Simulation summary

When ZnSc5S8 (zinc scandium sulfide) [#216] is calculated with r2SCAN meta-GGA, the calculated electronic band gap is 0.00 eV. When NiBi3 [P21/m] is calculated with r2SCAN+rVV10, the density of electronic states at εF is 0.44 per eV per atom. When the Mg-Zn-Bi compound Mg2ZnBi2 [#72] is calculated with r2SCAN+rVV10, the elastic tensor component C44 is 30.3 GPa, the elastic tensor component C55 is 30.2 GPa and the elastic tensor component C66 is 13.4 GPa. When BiRuO4 (bismuth ruthenium oxide) [#7] is calculated with r2SCAN meta-GGA, the energy above the convex hull is 67 meV/atom, the cohesive energy is 4.45 eV/atom, the ρ is 8.20 g/cc and the formation enthalpy with spin-orbit coupling is -1.044 eV/atom. We ran r2SCAN shifted to the HSE06 gap on Li2HfZrRh2Ge2 [#115] and found that its calculated absorption onset relative to the band gap is 0.47 eV, its direct optical absorption onset E_onset at 10 μm⁻¹ is 2.55 eV, its absorption coefficient at 589 nm from direct transitions is 0.00 per μm and its ideal solar cell efficiency η (thickness L = 0.5 μm, direct absorption) is 11.7 %. When Zr4AuGe (zirconium gold germanide) [#124] is calculated with r2SCAN meta-GGA, the shear modulus G is 49.5 GPa, the Young's modulus of elasticity is 131 GPa, the Poisson's coefficient ν is 0.32, the ρ is 8.50 g/cc, the hydrostatic bulk modulus is 122 GPa and the universal elastic anisotropy (AU) is 0.61. We ran r2SCAN+rVV10 on Bi2Te3-type In2Te3 [R-3m] and found that its reflectivity at 450 nm is 51 %, its reflectivity at 550 nm is 44 %, its reflectivity at 633 nm is 41 % and its reflectivity at 650 nm is 42 %. We ran r2SCAN meta-GGA on LiBeH3 (lithium beryllium hydride) [#2] and found that its Bader volume averaged over Li sites is 3.6 Å3, its Bader volume averaged over Be sites is 2.1 Å3 and its Bader volume averaged over H sites is 11.6 Å3. We ran r2SCAN meta-GGA on Na3(HSO4)(SO4) [P21/c] and found that its conduction-band effective mass is 0.57 mₑ. When Cu2ZnO4 (copper zinc oxide) [#57] is calculated with r2SCAN shifted to the HSE06 gap, the refractive index at 589 nm for light polarized along a is 3.19, the b-axis refractive index at 589 nm is 4.05 and the refractive index n in the crystallographic c direction at λ = 589 nm is 3.99. We ran r2SCAN meta-GGA on the Co-In compound CoIn8 [#189] and found that its nearest-neighbour bond length d(Co–In) is 2.73 Å and its In–In nearest-neighbor distance is 3.03 Å. We ran r2SCAN meta-GGA on Y2AuGa2 [C2/m] and found that its elastic tensor component C46 is 8.7 GPa. When Ag2ZrS3 (silver zirconium sulfide) [#12] is calculated with r2SCAN meta-GGA, the nearest-neighbour bond length d(Ag–S) is 2.43 Å and the nearest-neighbour bond length d(Zr–S) is 2.44 Å. We ran r2SCAN+rVV10 shifted to the HSE06 gap on Ac2NTeF [I-4m2] and found that its refractive index perpendicular to the c axis at 589 nm is 2.75 and its refractive index n in the crystallographic c direction at λ = 589 nm is 2.64. We ran r2SCAN meta-GGA on Gd2Re2C3 [C2/m] and found that its electronic density of states N(EF) with SO coupling is 0.35 per eV per atom. When ZrGeCl6 [#12] is calculated with r2SCAN+rVV10, the principal component of the electric field gradient at the zirconium site is -2.22 ×10²¹ V/m², the EFG asymmetry parameter η at the Zr site is 0.36, the Zr NQCC (absolute value) is 9.46 MHz, the highest Zr NQR frequency is 2.77 MHz, the principal component of the electric field gradient at the germanium site is 4.03 ×10²¹ V/m² and the EFG asymmetry parameter η at the Ge site is 0.30. When Rb3HgNi2F9 (rubidium mercury nickel fluoride) [#164] is calculated with r2SCAN+U shifted to the HSE06 gap, the long-wavelength index of refraction is 1.58, the electronic contribution to the dielectric constant is 2.50, the RI at 589 nm is 1.60, the birefringence Δn at long wavelengths is 0.004, the refractive-index anisotropy at 589 nm is 0.004 and the Abbe number is 48. We ran r2SCAN meta-GGA on the Ti-Mo-Ir compound Ti4Mo3Ir [#47] and found that its n(Ti 3d) per atom summed over filled states is 2.8, its centre of gravity of the occupied Ti 3d states with respect to the Fermi energy is -1.67 eV, its n(Mo 4d) per atom summed over filled states is 5.5, its centre of gravity of the occupied Mo 4d states with respect to the Fermi energy is -1.72 eV, its n(Ir 5d) per atom summed over filled states is 7.9 and its centre of gravity of the occupied Ir 5d states with respect to the Fermi energy is -3.41 eV. When Ce3As2N2 [#12] is calculated with r2SCAN meta-GGA, the conduction-band effective mass is 12.00 mₑ. We ran r2SCAN meta-GGA on Cu2MgSe2 [P21] and found that its volume per atom is 21.2 Å³/atom. We ran r2SCAN+U+rVV10 on Na6MnBr6Cl2 [Fm-3m] and found that its total magnetic moment per atom is 0.00 Bohr magnetons per atom. We ran r2SCAN meta-GGA on the W-Al compound W3Al [#65] and found that its reflectivity at 450 nm is 54 %, its reflectivity at 550 nm is 58 %, its reflectivity at 633 nm is 55 % and its reflectivity at 650 nm is 55 %. We ran r2SCAN+rVV10 on C11H18CdO10 [#2] and found that its volume per atom is 8.9 Å³/atom. When YNi2As2 (yttrium nickel arsenide) [#139] is calculated with r2SCAN meta-GGA, the σ_abs/V for a small spherical nanoparticle in water at λ = 400–700 nm is 19 μm²/μm³ and the σ_abs/V for a small spherical nanoparticle in water at λ = 700–1350 nm is 5.8 μm²/μm³.